compound; space group; case; method; remark; result; expt.
cubic Al; Pa-3; -; HSE12s; doubtful; average DOS within approximately ±0.2 eV of the Fermi level 0.357 states/eV per atom; -
tetragonal Rb2TlCl5; I4mm; -; LDA; doubtful; directional harmonic mean hole mass ⟨1/mh*⟩⁻¹ 1.283 m₀; -
CH7N7O4; Pc; -; HSE06+D3(BJ); doubtful; directional harmonic mean hole mass ⟨1/mh*⟩⁻¹ 4.960 m₀; -
tetragonal Sc5GaTe4; I4/m; pressure: 0.5 GPa; PET-OMat-S (machine-learned potential); -; volume per atom 24.8 Å^3/atom; -
hexagonal Hf3NbC2Si2; P-6m2; -; WC; doubtful: it includes the strain energy of another functional's geometry; ΔHf -0.80 eV atom⁻¹; -
KFeO3; Pm-3m; spins parallel; mBEEF; -; volume per atom 11.3 Å^3/atom; -
orthorhombic Co2AuAl4; Imm2; -; HSE06; -; computed band gap Eg 0.00 eV; -
monoclinic Ca2RuIrO6; C2/m; -; r²SCAN; doubtful: the run may have ended in a false, metastable or unconverged electronic or spin state; "average DOS within approximately ±0.2 eV of the Fermi level 0.437 states/eV per atom; spin polarization P close to the Fermi level -15.07 %; maximum site-projected spin moment 1.408 Bohr magnetons"; -
orthorhombic CuO2F; C222_1; (001)-plane biaxial strain: -1%; r2SCAN+D3(BJ); -; "average DOS within approximately ±0.2 eV of the Fermi level 0.154 states/eV per atom; strain energy 1.248 meV/atom; mean in-plane stress σ∥ (positive = tensile) -1.495 GPa"; -
tetragonal Pb2CaNSb; P4/mmm; -; RPA@r2SCAN; -; ΔHf -0.11 eV atom⁻¹; -
monoclinic Y2S2Se; C2; -; HSE06; -; "density 3.913 g/cc; average nearest-neighbour interatomic distance 2.736 Å; unit-cell parameter a 6.745 Å; unit cell dimension b 12.55 Å; c lattice constant 6.748 Å; ∠(a, c) of the conventional cell 107.6 degrees"; -
orthorhombic Nb3Cr2Mo3; Immm; -; MACE-MPA-0 (machine-learned potential); without LO-TO splitting; highest phonon wavenumber at q = 0 (without LO–TO splitting) 275 1/cm; -
hcp Nb; -; -; AM05; -; computed band gap Eg 0.00 eV; Nb (Im-3m): band gap = 0 eV (a metal, no gap)
B4N3P; Amm2; -; GFN1-xTB (tight binding); -; bulk modulus B0 287 GPa; -
tetragonal Y2Ni3ZnGe4; P-4m2; -; HSE06; -; volume per atom 16.2 Å^3/atom; -
trigonal Co3Pd2Ni3; P3m1; -; AM05; -; magnetic moment per atom 0.98 Bohr magnetons per atom; -